Simulation summary

| crystal | symmetry | case | method | remark | result |
|---|---|---|---|---|---|
| ZnTe | F-43m | Mg on Zn's site, neutral, 1e20 defects/cm³ | HSE06 (partly with r²SCAN force constants) + T-matrix and Boltzmann transport | the same calculation in r2SCAN missed its lab check; the change in the bonds probably reaches beyond the atoms calculated | lattice thermal conductivity κ_L at 300 K for a boundary mean free path of 20 nm 2.83 W/m-K; lattice thermal conductivity κ_L at 300 K for a boundary mean free path of 100 nm 5.95 W/m-K; lattice thermal conductivity κ_L at 300 K for a boundary mean free path of 1000 nm 11.5 W/m-K |
| intermediate in the aqueous cleavage of the Si-H bond of Si(SiH3)3-H (a cluster model of silicon) by HF2⁻ | - | 2 further explicit waters, etchant at 1 mol/L, associative path; at this point: adduct | B3LYP-D4/C-PCM | - | Si(central)–H(leaving) bond length 1.492 angstrom; silicon–fluorine distance in the new bond 1.908 angstrom; angle subtended at the central atom by the added group and the leaving group 86 deg |
| niobium disilicide (NbSi2) | P6222 | O bound to the Nb vacancy, vacancy creation plus O insertion beside 3 Si, H2O dissociating to supply O and give off H2, removed Nb at the pure element's chemical potential | PBEsol on rescaled r²SCAN geometries | not checked against measurements | solution energy without ZPE correction 4.52 eV; ΔE_sol (with r2SCAN ZPE correction) 4.30 eV |
| GaN, layered hexagonal, buckling suppressed by constraint, In dopant on 8.33% of cation sites | - | in-plane lattice fixed to that of wurtzite (0001) at -3% biaxial strain, one Ga44In4N48 special quasirandom structure | HSE06 on r²SCAN+rVV10 geometries | not checked against measurements | VBM relative to the wurtzite film's VBM (anion-aligned) -0.06 eV; conduction band minimum relative to that of the wurtzite film, aligned at the anions -0.67 eV |
| Ruddlesden-Popper Sr4Ti3O10 with 2 Hf for Ti in 2 formula units | - | lowest arrangement found, stress-free, space group P21/c, the ideal Ruddlesden-Popper cell's axes a ≤ b | PBEsol on r²SCAN+rVV10 geometries | not checked against measurements; the Ruddlesden-Popper cell can't hold tilts that may lower it; its symmetry isn't settled | avg. Hf Born effective charge (BEC, aa component) 5.76 e; mean Hf BEC along b 5.76 e; avg. Hf Born effective charge (BEC, cc component) 6.15 e; avg. O Born effective charge (BEC, aa component) -2.94 e; mean O BEC along b -2.94 e; avg. O Born effective charge (BEC, cc component) -2.84 e |
| the reaction CH3C(O)CHCCCH* → CH2C(O)CHCCCH* + H* on Rh(100) | - | - | harmonic transition-state theory on r²SCAN+rVV10//rev-vdW-DF2 | the same calculation in rev-vdW-DF2 missed its lab check on barriers | log10(k_f/s⁻¹) at 200 °C 10.0; log10(k_f/s⁻¹) at 300 °C 10.4; log10(k_f/s⁻¹) at 400 °C 10.7; log10(k_rev/s⁻¹) at 300 °C, per site at unit coverages 7.2 |
| planar-constrained hexagonal h-AlN with 4.17% of the cations replaced by Ga and 4.17% by La | - | relaxed lattice parameters and positions (zero stress), one Al44Ga2La2N48 SQS, no configurational averaging | DFT-PBEsol | not checked against measurements | a-axis length 3.343 angstrom; c-axis lattice parameter 4.254 angstrom |
| amorphous In-Ga-Zn-O (In:Ga:Zn = 1:3:2) | - | O atom (neighbours Zn at 1.99 Å (which has 4 O), Zn at 2.03 Å (4 O), In at 2.11 Å (5 O), In at 2.12 Å (5 O); 2.42 Å from the defect) at interstitial H (charge -1; as H on metal; nearest metals Zn at 1.8 Å, In at 2.0 Å, Zn at 2.6 Å, Ga at 2.8 Å and Ga at 2.9 Å) | LAK on r²SCAN geometries | such values missed their lab check; a learned potential made the glass; usually not the lowest form at this charge | ¹⁷O quadrupole coupling C_Q (eQV_zz/h) -1.36 MHz; EFG asymmetry parameter η 0.84 |
| P21/c Hf0.5Zr0.5O2 with 12.5% of the cations replaced by Sc and 6.25% by W | - | relaxed lattice parameters and positions (zero stress), one Hf13Zr13Sc4W2O64 SQS, no configurational averaging | HSE06 on r²SCAN+rVV10 geometries | not checked against measurements | total energy relative to the ferroelectric orthorhombic phase (Pca21) -69.3 meV per formula unit |
| B1 magnesium oxide | - | Li–H complex (Li_Mg–H_i), charge -1, spin 1/2, about C3v symmetry, nucleus: H with 1 Li at 1.69 Å, 3 O at 1.90 Å and 3 Mg at 1.97 Å, part of the defect and with the most spin | DFT-HSE06 | this charge is never the stable one | smallest-magnitude principal value of the ¹H hyperfine tensor 1191 MHz; ¹H hyperfine parameter A_2 (principal values ordered by magnitude) 1191 MHz; ¹H HFC A_zz (principal value of largest magnitude) 1212 MHz |
| antipolar orthorhombic (Pbca) Hf0.5Zr0.5O2 with Gd on 12.5% of the cation sites and compensating vacancies on 3.12% of the O sites | - | clamped to the polar phase's (111) plane at -2% biaxial strain, in its own lowest orientation, one quasi-random Hf14Zr14Gd4O62 cell | HSE06 on r²SCAN+rVV10 geometries | not checked against measurements; 4f levels left out | energy of the highest filled state with respect to the polar Pca2_1 film's, with the anions as the alignment reference -0.06 eV; conduction band minimum relative to that of the polar Pca21 film (aligned at the anions) 0.06 eV |
| hydroxylated (-111) face of monoclinic-phase ZrO2 bearing 4.5 bridging OH groups per square nanometer | - | surface Zr atom (bonded to 6 O, and to O of the adsorbate; 1.2 Å below the adsorbate-free surface's top heavy atom) beside the adsorbed product of the step (O)2Zr(NEtMe)2* + H2O → (O)2Zr(NEtMe)(OH)* + HNEtMe (earlier: Zr(NEtMe)4 binds at O-H and loses NEtMe as HNEtMe, then the grafted group loses NEtMe as HNEtMe to another O-H), at a coverage of 0.75/nm² | r²SCAN ΔSCF on r²SCAN+rVV10 geometries | its lab check passed, but had no case like this; the product may have lower forms; less sure for a transition metal in a compound | XPS chemical shift of Zr 3d5/2 from the substrate component 0.29 eV; Zr 3d5/2 core-level shift excluding final-state screening, relative to the same line of the substrate 0.24 eV; final-state (screening) contribution to the Zr 3d5/2 binding energy shift from the substrate line 0.05 eV |
| aqueous Si(OSiH3)F2-OSiH3 + OH⁻ reaction (Si–O cleavage, SiO2 cluster model) | - | no additional explicit H2O molecules, 1 mol/L etchant, associative route | ωB97M-V/C-PCM//B3LYP-D4 | this method missed its lab check; the change with temperature is unreliable; with so few waters the barrier may be far off | log10 k (Eyring, per bond, k in s⁻¹, 80 °C, 1 M etchant) 2.5 |
| near-interface oxygen vacancy in a-Y2O3/a-SiO2 | - | a-Y2O3 side, 5.3 Å from interface 1, site with 3 Y nearest neighbors | DFT-HSE06 | one site in one model | spin-only total magnetic moment of the supercell, charge state +2 0.00 μB; shortest Y-Y distance across the vacancy in charge state +2 3.82 angstrom |
| the reaction Ru(MeCp)2* → Ru(MeCp)* + (MeCp)* on Ru(0001) precovered with 10.1 H per nm² | - | 1.59 nm² cell | harmonic transition-state theory on optB88-vdW//rev-vdW-DF2 | the same calculation in rev-vdW-DF2 missed its lab check on clean surfaces' barriers; the search may have missed a lower arrangement of the layer; DFT didn't follow the whole path; may be too fast, as any rise to the separated fragments isn't counted | log10(k_f/s⁻¹) at 200 °C -2.3; log10(k_f/s⁻¹) at 300 °C 0.4; log10(k_f/s⁻¹) at 400 °C 2.2; log10(reaction probability per collision from the gas) at 300 °C, site blocking by the layer ignored -7.3 |
| the aqueous cleavage of the Al-N bond of Al(NH2)2(NH3)-NHAl(NH2)2(NH3) (a cluster model of AlN) by water | - | 3 further explicit waters, in pure water, hydrolysis | r²SCAN-D4/SMD//B3LYP-D4 | this method missed its lab check; the metal has fewer neighbors than in many solids, so may react far more easily than its film; the metal may hold too few waters; ωB97M-V's barriers on metals are below measured ones; forms with a further bridge, which can be much lower, were left out | Gibbs free energy of activation ΔG‡ at 25 °C for the greatest climb from the reactants or any previously reached minimum 33.5 kJ/mol; log10 of the per-bond transition state theory rate in s⁻¹ at 25 °C in pure H2O 6.9 |
| Ge(100)-p(2×2) (clean, buckled dimers) | - | surface Ge atom (bonded to 3 Ge, and to Cl of the adsorbate; 0.7 Å below the adsorbate-free surface's top heavy atom) beside intact adsorbed Si2Cl6, at a coverage of 0.78/nm² | r²SCAN ΔSCF on r²SCAN+rVV10 geometries | its lab check passed, but had no case like this; a 3p hole stands in for the 3d one; at best metastable, as a reacted form is lower | Ge 3d5/2 binding energy (referenced to the vacuum level of the adsorbate-free surface, calibrated to one measured line) 34.36 eV; XPS chemical shift of Ge 3d5/2 from the substrate component 0.56 eV; Ge 3d5/2 core-level shift excluding final-state screening, relative to the same line of the substrate 0.52 eV; final-state (screening) contribution to the Ge 3d5/2 binding energy shift from the substrate line 0.04 eV |
| α-aluminum oxide | - | Ir in an interstitial position (Ir_i), most stable geometry for each charge state | DFT-HSE06 | the supercell may bias an open shell's anisotropy; not checked against measurements | minimum eigenvalue of the elastic dipole tensor P(q = +2), electron chemical potential at the VBM (positive for a defect that expands the host) 19.4 eV; elastic dipole P_mid (intermediate eigenvalue, positive for outward expansion of the crystal), charge +2, E_F = VBM 22.8 eV; largest elastic dipole eigenvalue at charge +2, Fermi energy at the valence-band maximum (positive if the lattice expands) 47.7 eV |
| C-type yttria | - | Hf–Hf complex (HfY–HfY), charge -1, spin 1/2, on the Y site with 6 O at a mean 2.28 Å and the Y site with 6 O at a mean 2.28 Å, about C1 symmetry, nucleus: Y with 6 O at 2.22 to 2.40 Å, 3.8 Å from the atom with the most spin | DFT-HSE06 | - | Voronoi atomic spin population ρ 0.146 electrons; integrated s spin density inside the atomic PAW sphere 0.006 electrons; atomic p spin population ρ_p (PAW sphere) 0.023 electrons; integrated d spin density inside the atomic PAW sphere 0.066 electrons; f-projected spin magnetization within the atom's PAW sphere 0.004 electrons |
| surface reaction Al(CH3)2Cl* → Al(CH3)2* + Cl* on aluminum-terminated RuAl(100) precovered with 6.5 CH3/nm² | - | in-plane cell area 1.07 nm² | harmonic transition-state theory on r²SCAN+rVV10//rev-vdW-DF2 | the same calculation in rev-vdW-DF2 missed its lab check on clean surfaces' barriers; an adsorbed state may be short-lived; the saddle has no imaginary mode on a rigid slab; the layer rearranges into a higher form than its reference, and a lower one may exist; may be too fast, as any rise to the separated fragments isn't counted | log10(k_f/s⁻¹) at 200 °C -0.6; log10(k_f/s⁻¹) at 300 °C 1.1; log10(k_f/s⁻¹) at 400 °C 2.3 |
| unfunctionalized (0001) face of hexagonal La2O3 | - | Mo atom (bonded to 6 F, and to O of the surface) of intact adsorbed MoF6, at a coverage of 0.83/nm² | PBEsol ΔSCF on r²SCAN+rVV10 geometries | not checked against measurements; partly dissociated, with a bond stretched by over 18%; at best metastable, as a reacted form is lower; a bond of the surface opens; a little less sure, as it converged slowly; less sure for a transition metal in a compound | Mo 3d5/2 CLS relative to Mo coordinated to 6 F in an isolated MoF6 molecule -5.15 eV |
| ruthenium monosilicide (RuSi) | Pm-3m | pure shear stress on the (112) plane in the [11-1] direction | DFT-r2SCAN | past the first instability in r2SCAN | ε_⊥ (normal to the slip plane) at shear strain γ = 14% 4.9 %; ε_⊥ (normal to the slip plane) at shear strain γ = 17.5% 6.6 %; ε_⊥ (normal to the slip plane) at shear strain γ = 21% 8.6 %; ε_⊥ (normal to the slip plane) at shear strain γ = 24.5% 10.7 %; ε_⊥ (normal to the slip plane) at shear strain γ = 28% 12.9 %; ε_⊥ (normal to the slip plane) at shear strain γ = 31.5% 15.1 % |
| HfZrO4 | Pc | Al on Zr's site next to W on Hf's site, an ordered alloy, in its lowest form at each charge | DFT-r2SCAN | the supercell may bias an open shell's anisotropy; not checked against measurements | rate of change of the formation energy with equibiaxial tensile strain in (001), charge -1, Fermi level at the top of the valence band 95 meV/%; linear coefficient of E_f(ε) for uniaxial stress in the [100] direction, ε > 0 in tension, charge state -1, ε_F at the VBM 20 meV/% |
| amorphous In-Ga-Zn-O (In:Ga:Zn = 10:1:1) | - | O vacancy (charge +1; the missing O was bonded to 2 In and 1 Ga; nearest metals In at 1.8 Å, In at 2.2 Å, Ga at 2.8 Å, In at 3.2 Å and In at 3.5 Å) | LAK on r²SCAN geometries | not checked against measurements; a learned potential made the glass; it may ionize in a larger cell; this form is never the stable one in HSE06 | In, Ga and H hyperfine-induced ESR width (SD of the full spectrum about its centre) 467.7 mT; residual In, Ga and H hyperfine-induced ESR width without the dominant nucleus (SD of the full spectrum about its centre) 15.5 mT; spin delocalization (participation ratio, fraction of the ~180-atom cell) 0.032 |